Simulation summary

CoNiPt₂ [#139] by PBE => density of states N(E) averaged over approximately EF ± 0.4 eV 1.259 states/eV per atom, spin polarisation in the vicinity of the Fermi level -47.95 %, largest single-site spin moment (m_max) 1.958 Bohr magnetons
Be₂₄HfMn [#12], Zn substitutional on Be (ZnBe) (site 5 of 10), 1 in 24 by PBE => density of states N(E) averaged over approximately EF ± 0.4 eV 0.207 states/eV per atom, spin polarisation in the vicinity of the Fermi level -3.59 %, net spin magnetic moment per cell 2.276 Bohr magnetons, largest single-site spin moment (m_max) 2.429 Bohr magnetons